First-principles data

Within r2SCAN+rVV10, neutral Ti(Al) (site 2 of 2) in tetragonal TiMnIr2Co2Al2 [P-4m2] (simulation box of 32 atoms) is found to have a density of states within about 0.4 eV of the Fermi level of 0.199 states/eV per atom, a spin polarisation near the Fermi level of 84.20 %, a net spin moment of the cell of 21 μB and a largest spin moment on one atom of 3.482 μB.
Within SOGGA, Pd(Ta) in orthorhombic LaTaO4 [Cmc2_1] (25% Pd substitution) (remark: doubtful: the cells may be in different spin or electronic states, so their differences needn't come from the stated change) is found to have a computed widest gap near the Fermi level of 1.188 eV and a computed gap between filled and empty levels of 0.209 eV.
Within DFT-r2SCAN, a (110)-oriented cubic TiTaMoIr surface [F-43m] (6.6 Å thick film) is found to have a mean distance to the nearest neighbour of 2.662 Å, a distance between the film's outermost nuclei of 4.451 Å and a shortest distance between two atoms of 2.607 Å.
Neutral Co(Al) in tetragonal Ta4CoAl [P4/mcc] (simulation box of 24 atoms) was studied in DFT-HSE06, where its density of states within about 0.4 eV of the Fermi level equals 0.637 states/eV per atom.
hexagonal Sc3Ga4Ge2 [P-62m] was studied in PET-MAD-S 1.6 (machine-learned potential), where its lowest optical phonon at the zone centre (negative if imaginary) equals 79.30 cm⁻¹.
a (001)-oriented orthorhombic Sc2InN surface [Cmcm] (9.0 Å thick film) was studied in DFT-HSE06, where its work function equals 3.32 eV.
Within DFT-HSE06, the (11-20) surface of Hf2Ta2CN3 [P-3m1] (7.7 Å film) is found to have a computed band gap of 0.00 eV.
Within vdW-DF2, Hf3Sc3Mn2Ru4 [I4/mmm] (remark: doubtful: it includes the strain energy of another functional's geometry) is found to have an energy of mixing from Sc3MnRu2 and Hf3MnRu2 in the P4/mmm structure of 2.845 meV/atom.
Pt(Zn) in sphalerite ZnTe (1 in every 16 substituted) was studied in DFT-PBEsol (remark: doubtful: the moment doesn't fit the electron count, so bands are partly filled on this k-mesh), where its computed widest gap near the Fermi level equals 0.697 eV and its computed gap between filled and empty levels equals 0.000 eV. As measured, undoped ZnTe (F-43m) has a band gap of 2.26 eV (bulk).
Within AM05, cubic Fe4PtPd [F-43m] (remark: doubtful: it includes the strain energy of another functional's geometry) is found to have an energy of formation of -0.04 eV per atom.
A nanosheet of trigonal Y2CI2 [P-3m1] (2-layer) was studied in r2SCAN+rVV10, where its ionization potential equals 5.33 eV.
Within HSE12s+SOC, a nanosheet of monoclinic Sn3S3Se2Te [Cm] (thickness 1 layer) (remark: doubtful) is found to have an ionization potential of 6.01 eV.
Within DD-r2SCANH, trigonal KBaSb [P31m] is found to have a computed widest gap near the Fermi level of 1.581 eV and a computed gap between filled and empty levels of 1.581 eV.
a (0001)-oriented rhombohedral Ta5Mo2 surface [R-3m] (13.0 Å thick film) was studied in DFT (LDA), where its density of states within about 0.2 eV of the Fermi level equals 1.162 states/eV per atom.
tetragonal La2Y4Sn3O2 [I4/mmm] was studied in SCAN+rVV10 (remark: doubtful: the average over energy may be far from the value at the Fermi level itself, and can even change the other way), where its density of states within about 0.4 eV of the Fermi level equals 0.518 states/eV per atom.
Within DFT-HSE06, Al(Ga) (site 1 of 3) in orthorhombic Ba2Pd3Ga4Sn [C222] (1 in every 12 substituted) is found to have a density of states within about 0.4 eV of the Fermi level of 0.449 states/eV per atom.